Simulation summary

crystal  symmetry  lab value  method  result
LuY<sub>7</sub>O<sub>12</sub>  I2<sub>1</sub>2<sub>1</sub>2<sub>1</sub>, orthorhombic  -  DFT-HSE06  theoretical E<sub>gap</sub> 5.60 eV
PbNi(SeO<sub>3</sub>)<sub>2</sub>  Cmc2<sub>1</sub>, orthorhombic  PbNi(SeO3)2 (α, orthorhombic): density 6.337 g/cm³ (single crystal, calculated from X-ray cell)  r2SCAN+U  distance to the convex hull 6 meV per atom; volumetric mass density 5.94 g cm⁻³; heat of formation with spin-orbit effects included -1.113 eV per atom
Cs3SnPSe7  P-1  -  r2SCAN+rVV10  electron effective mass in a direction tilted 19 degrees from the a axis 0.69 m_0; electron effective mass at 13° from [1−1−1] 0.99 m_0; electron effective mass m* along a direction tilted 20° from the reciprocal axis b* 3.4 m_0
Na<sub>4</sub>Ce<sub>3</sub>PaSe<sub>8</sub>  R-3m, rhombohedral  -  r2SCAN+rVV10  g(E<sub>F</sub>) 0.47 per eV per atom
Sc<sub>3</sub>Ag<sub>3</sub>Ge<sub>2</sub>Si  P-62m, hexagonal  -  DFT-r2SCAN  intraband plasma frequency 1.33 eV; root mean square (RMS) electron velocity on the Fermi surface 2.92 ×10⁵ m/s; ρ<sub>0λ</sub> product 90.7 ×10⁻¹⁶ Ω m²; minimum plasma energy ħω_p 0.94 eV; largest principal plasma frequency 1.88 eV; product of resistivity and electron mean free path along the most favourable axis 48.2 ×10⁻¹⁶ Ω m²
YMg<sub>2</sub>Si<sub>2</sub>  P4/mmm, tetragonal  -  DFT-r2SCAN  reflectance at a wavelength of 450 nm 53 %; reflectance at a wavelength of 550 nm 50 %; reflectance at a wavelength of 633 nm 47 %; reflectance at a wavelength of 650 nm 47 %
monoclinic Tb<sub>2</sub>O<sub>3</sub>  -  -  DFT-r2SCAN  distance between the nearest terbium and oxygen atoms 2.20 Å
WRu<sub>3</sub>  Pmm2, orthorhombic  -  DFT-r2SCAN  avg. Bader charge (W) 0.75 e; avg. Bader charge (Ru) -0.25 e
SrRhGe<sub>3</sub>  I4mm, tetragonal  -  DFT-r2SCAN  Sr 4d PDOS at E<sub>F</sub> (states/eV/Sr atom) 0.22; Rh 4d PDOS at E<sub>F</sub> (states/eV/Rh atom) 0.39; Ge 4s PDOS at E<sub>F</sub> (states/eV/Ge atom) 0.045; Ge 4p PDOS at E<sub>F</sub> (states/eV/Ge atom) 0.27
AuSb<sub>2</sub>P  Cm, monoclinic  -  DFT-r2SCAN  theoretical band-gap energy (incl. SOC) 0.00 eV
La3Rh2Pt2Ge4  Immm  -  DFT-r2SCAN  avg. Bader charge (La) 1.63 e; avg. Bader charge (Rh) -0.65 e; avg. Bader charge (Pt) -1.33 e; avg. Bader charge (Ge) -0.24 e
AcScIrO<sub>6</sub>  P312, trigonal  -  DFT-r2SCAN  avg. Bader charge (Sc) 2.10 e; avg. Bader charge (Ac) 2.41 e; avg. Bader charge (Ir) 2.30 e; avg. Bader charge (O) -1.14 e
Rb<sub>2</sub>ZnCo<sub>3</sub>F<sub>12</sub>  P-1, triclinic  -  r2SCAN+U  N<sub>V</sub> (300 K) 4.3e+20 cm⁻³; VB1–VB2 splitting in the spin channel of the VBM 0.11 eV; energy distance to the opposite-spin VBM 0.55 eV
Y<sub>2</sub>Ni<sub>4</sub>AuGe<sub>3</sub>  P-4m2, tetragonal  -  DFT-r2SCAN  ρλ figure of merit along the worst transport axis 17.5 ×10⁻¹⁶ Ω m²
CsNaSi<sub>2</sub>O<sub>5</sub>  Pna2<sub>1</sub>, orthorhombic  -  DFT-r2SCAN  c-axis electron effective mass 0.44 m_0; electron mass parallel to the a-axis 0.46 m_0; effective electron mass in the b direction 0.48 m_0
SrAuZn2Sn  Imm2  -  DFT-r2SCAN  distance between the nearest gold and zinc atoms 2.56 Å; distance between the nearest zinc and tin atoms 2.69 Å; Zn–Zn nearest-neighbor distance 2.70 Å; distance between the nearest strontium and gold atoms 3.34 Å
Ca<sub>2</sub>PdZn  P2<sub>1</sub>/m, monoclinic  -  DFT-r2SCAN  CIELAB lightness L* 85; CIELAB a* (+ red, − green) -5; b* 10; C* 11
Tl2PtAs2S6  P-3  -  DFT-HSE06  theoretical minimum direct energy gap 1.88 eV; theoretical band-gap energy (incl. SOC) 1.54 eV; theoretical lowest direct energy gap with spin–orbit effects 1.89 eV
(HCl)(Cl2)  P-1  -  r2SCAN+rVV10  electron effective mass at 2° from [1−10] 0.30 m_0; electron effective mass at 20° from [110] 11 m_0; electron effective mass m<sub>e</sub>* at 12° from the (001) normal 36 m_0
Y<sub>2</sub>Ag<sub>2</sub>Zn<sub>3</sub>  C2/m, monoclinic  -  DFT-r2SCAN  ρλ figure of merit along the worst transport axis 25.0 ×10⁻¹⁶ Ω m²
RbCrP<sub>2</sub>Se<sub>2</sub>S<sub>5</sub>  C2, monoclinic  -  r2SCAN+rVV10  distance to the convex hull 0.0 meV per atom; atomisation energy per atom 3.62 eV per atom; volumetric mass density 3.19 g cm⁻³
LaY<sub>2</sub>Ag  P4/mmm, tetragonal  -  DFT-r2SCAN  interband imaginary permittivity ε″ at 0.5 eV 64; interband imaginary permittivity ε″ at 0.75 eV 47; interband imaginary permittivity ε″ at 1 eV 32; interband imaginary permittivity ε″ at 1.25 eV 32; interband imaginary permittivity ε″ at 1.5 eV 26; interband imaginary permittivity ε″ at 2 eV 17
K<sub>8</sub>Bi<sub>2</sub>Te  Immm, orthorhombic  -  r2SCAN+rVV10 shifted to the HSE06 gap  index of refraction for a-polarized light (589 nm) 2.96; n (E ∥ b, λ = 589 nm) 2.92; refractive index n in the crystallographic c direction at λ = 589 nm 3.14
ordered Sr<sub>0.5</sub>Ca<sub>0.5</sub>H<sub>2</sub>  Pnma, orthorhombic  -  DFT-r2SCAN  effective electron mass in the b direction 0.58 m_0; electron mass parallel to the a-axis 0.74 m_0; c-axis electron effective mass 0.86 m_0
FeNi<sub>2</sub>PtN  P4/mmm, tetragonal  -  DFT-r2SCAN  real part of the dielectric function at 633 nm 0.50; imaginary relative permittivity (2nk) at 633 nm 22
MgHf<sub>2</sub>Pt<sub>9</sub>  P4/mmm, tetragonal  -  DFT-r2SCAN  reflectance at a wavelength of 450 nm 62 %; reflectance at a wavelength of 550 nm 61 %; reflectance at a wavelength of 633 nm 57 %; reflectance at a wavelength of 650 nm 56 %
Mg<sub>14</sub>ZnGa  P-6m2, hexagonal  -  DFT-r2SCAN  g(E<sub>F</sub>) 0.36 per eV per atom
MgCo<sub>6</sub>As<sub>3</sub>P  P-6m2, hexagonal  -  DFT-r2SCAN  heat of formation -0.29 eV per atom
C12H8ClN3OS  P-1  -  r2SCAN+rVV10  distance between the nearest carbon and chlorine atoms 1.74 Å
FrGaP  Immm  -  r2SCAN+rVV10  number of 4s electrons per gallium atom in filled states 1.1; DOS-weighted average of E − E<sub>F</sub> over occupied Ga 4s states -6.96 eV; number of 4p electrons per gallium atom in filled states 2.0; number of 3p electrons per phosphorus atom in filled states 4.1; DOS-weighted average of E − E<sub>F</sub> over occupied P 3p states -2.19 eV
MnZrO<sub>3</sub>  R-3, rhombohedral  -  DFT-HSE06  largest sphere-integrated Mn moment magnitude 4.24 Bohr magnetons
Cs2NbIBr5  I4mm  -  r2SCAN+rVV10  effective mass of conduction electrons within the a–b plane 1.7 m_0; c-axis electron effective mass 3.4 m_0